bare TiN(100), (2,4-dimethylpentadienyl)(ethylcyclopentadienyl)ruthenium adsorbed on a full inhibitor layer of aniline (bound by aniline → C6H6N* + ½ H2; 4.5 per nm²), less one molecule per cell,, 1.78 nm² cell / r2SCAN+rVV10 (remark: not checked against measurements; its electronic state is in doubt) / non-dissociative adsorption energy (negative if bound): -0.76 eV
clean (001) surface of C54-TiSi2, MoO2Cl2 adsorbed on a full inhibitor layer of aniline (bound by aniline → C6H6N* + H*; 4.5 per nm²), less one molecule per cell,, 1.57 nm² cell / rev-vdW-DF2//r2SCAN+rVV10 (remark: not checked against measurements; the slab has a lower form) / non-dissociative adsorption energy (negative if bound): -1.05 eV
amorphous TiO2 with 4.1 OH per nm², HfCl4 adsorbed on a full inhibitor layer of pyridine (bound by pyridine + H* → C5H6N*; 1.4 per nm²), 1.46 nm² cell / HSE06-D3(BJ)//r2SCAN+rVV10 (remark: not checked against measurements; includes a rearrangement of the surface; one patch of a glass that a learned potential made; the reference layer relaxed to a lower form) / non-dissociative adsorption energy (negative if bound): -1.74 eV
methylated a-SiO2 slab modeling SiOCH, bearing 2.8 Si-CH3 groups and 1.4 OH groups per nm², Ge2H6 adsorbed, 1.45 nm² cell / rev-vdW-DF2//r2SCAN+rVV10 (remark: not checked against measurements; one patch of a glass that a learned potential made; the slab may have a lower form) / non-dissociative adsorption energy (negative if bound): -0.42 eV
W(110) (clean surface), p-toluidine adsorbed, 1.13 nm² cell / optB88-vdW//r2SCAN+rVV10 (remark: not checked against measurements) / non-dissociative adsorption energy (negative if bound): -3.00 eV
β-Si3N4(0001) with 6.0 OH and 6.0 NH per nm², dicarbonyl(cyclopentadienyl)(ethyl)ruthenium adsorbed, 1.50 nm² cell / rev-vdW-DF2//r2SCAN+rVV10 (remark: not checked against measurements; the slab has a lower form) / non-dissociative adsorption energy (negative if bound): -0.57 eV
Ru(0001) (clean surface), acetic acid adsorbed, 1.01 nm² cell / rev-vdW-DF2//r2SCAN+rVV10 (remark: this method missed its lab check on desorption) / non-dissociative adsorption energy (negative if bound): -0.92 eV
AlN(0001) surface terminated by NH2 on three quarters of the top Al and by NH3 on the remaining quarter, HfCl4 adsorbed, 1.00 nm² cell / ωB97M-V//r2SCAN+rVV10 (remark: not checked against measurements; the polar slab has an unscreened field) / non-dissociative adsorption energy (negative if bound): -1.92 eV